three-coordinate oxygen vacancy neighboring titanium and magnesium in HfO2 at a relative chemical potential Δμ(O) of −2 eV by r2SCAN (Freysoldt) => correlation energy (U) 0.739 eV, binding energy E_b 2.30 eV